Simulation summary

According to DFT-PBEsol, Ta2Pd (P4/nmm) has a volume of 17 Å³/atom.
According to PET-OMAD-S (machine-learned potential), scandium copper hafnium sulfide (ScCuHfS4) (Imma, #74) has a bulk modulus of 85 GPa.
According to WC, La2GeMoO8 (I-4, #82) (remark: doubtful: it includes the strain energy of another functional's geometry) has a formation energy of -2.7 eV/atom.
According to DFT-r2SCAN, NaAg3Br3I (P4/mmm, #123) has a formation energy of -0.8 eV/atom.